| formula | system | method | remark | adsorption energy (negative if bound) [eV] |
|---|---|---|---|---|
| SiH3(NEt2) adsorbed on α-quartz SiO2(0001) with 9.7 geminal silanols per nm² | coverage 0.70 per nm², intact | RPBE-D3//r²SCAN+rVV10 | the same calculation in r2SCAN+rVV10 missed its lab check | -0.62 |